Calculated properties

| compound | space group | case | method | net moment [μB per atom] |
|---|---|---|---|---|
| NiGeO3 | R-3 | (0001) surface, 9.1 Å film | vdW-DF-cx | 0.4 |